DFT results

## S1 Si1 Y2 (space group I41/amd)
r²SCAN results
shear modulus: 55 GPa
Young's modulus: 133 GPa

## Ag2 Hg1 Se2 Sn1 Te2(100) (space group C2)
HSE06, as a correction to r²SCAN+rVV10 results
ionisation energy by HSE06: 5.19 eV
electron affinity by HSE06 at the most stable face: 4.69 eV